Simulation summary

With MS-B86bl, we obtain for Cu2SnP2 (space group P-3m1) (remark: doubtful: it includes the strain energy of another functional's geometry) an energy of formation of 0.05 eV/atom. Calculations on tetragonal HfTiNbGe (space group P4mm, no. 99) with DFT-r2SCAN yield an energy of formation of -0.38 eV/atom. Calculations on tetragonal BaSr2Sc2O6 (space group I4/mmm, no. 139) with DFT-HSE06 yield an energy of formation of -3.16 eV/atom. With DFT (LDA), we obtain for Cu3VO4 (space group I-42m) (remark: doubtful: it includes the strain energy of another functional's geometry) an energy of formation of -1.40 eV/atom. Calculations on orthorhombic TiWCo5CuAl4 (space group Pmmm, no. 47) with optPBE-vdW (remark: doubtful: it includes the strain energy of another functional's geometry) yield an energy of formation of -0.34 eV/atom. Calculations on orthorhombic Ti4V2Ge5 (space group Ibam, no. 72) with DFT-HSE06 yield an energy of formation of -0.69 eV/atom. With DFT-r2SCAN, we obtain for rhombohedral MoZrNbN2 (space group R3m, no. 160) an energy of formation of -1.10 eV/atom. Calculations on SrAuZn2Ga (space group I4mm) with DFT-PBEsol yield an energy of formation of -0.44 eV/atom. Calculations on orthorhombic Y3Ge7 (space group Cmmm, no. 65) with BEEF-vdW (remark: doubtful: it includes the strain energy of another functional's geometry) yield an energy of formation of -0.50 eV/atom. Calculations on RhCuAl4 (space group C2/m) with DFT-HSE06 (remark: doubtful: it includes the strain energy of another functional's geometry) yield an energy of formation of -0.50 eV/atom. With DFT-HSE06, we obtain for orthorhombic AgAlTe2 (space group Amm2, no. 38) (remark: doubtful: it includes the strain energy of another functional's geometry) an energy of formation of -0.38 eV/atom. With DFT-r2SCAN, we obtain for orthorhombic Hg3MgS2Se2 (space group Cmm2, no. 35) an energy of formation of -0.54 eV/atom. Calculations on monoclinic CsCdSbP2 (space group C2/m, no. 12) with DFT-PBEsol yield an energy of formation of -0.15 eV/atom. With DFT-HSE06, we obtain for orthorhombic Cu2HgSnTe4 (space group Aem2, no. 39) an energy of formation of -0.27 eV/atom. Calculations on tetragonal GeTe2 (space group P4_12_12, no. 92) with PBEsol+D3(BJ) (remark: doubtful: it includes the strain energy of another functional's geometry) yield an energy of formation of 0.18 eV/atom. Calculations on rhombohedral Zr2VNi3 (space group R-3m, no. 166) with RPA@r2SCAN yield an energy of formation of -0.31 eV/atom. With DFT-r2SCAN, we obtain for monoclinic Hg2Zn6SeSTe6 (space group Cm, no. 8) an energy of formation of -0.50 eV/atom. With DFT-HSE06, we obtain for monoclinic FePtSe4 (space group P2_1/c, no. 14) (remark: doubtful: it relaxed to a cell whose proportions differ from the given one's by over 8%) an energy of formation of -0.16 eV/atom. Calculations on monoclinic Rb2KNaCu2Sb2 (space group Pm, no. 6) with PET-OMat-S (machine-learned potential) yield an energy of formation of -0.27 eV/atom. With DFT (LDA), we obtain for tetragonal V3Mo4 (space group I4/mmm, no. 139) (remark: doubtful: it includes the strain energy of another functional's geometry) an energy of formation of -0.11 eV/atom. Calculations on triclinic SnCd2ZnSe4 (space group P1, no. 1) with DFT-PBEsol yield an energy of formation of -0.46 eV/atom. With r2SCAN+rVV10, we obtain for monoclinic Mo4S2Te3Se3 (space group Pm, no. 6) an energy of formation of -0.63 eV/atom. With DFT (LDA), we obtain for monoclinic Ga8Te5Se3 (space group Pm, no. 6) (Pm configuration, 47% heteroatomic pairs) (remark: doubtful: it includes the strain energy of another functional's geometry) an energy of formation of -0.38 eV/atom. Calculations on tetragonal ScMnC2 (space group P4/nmm, no. 129) with mBEEF (remark: doubtful) yield an energy of formation of -0.27 eV/atom.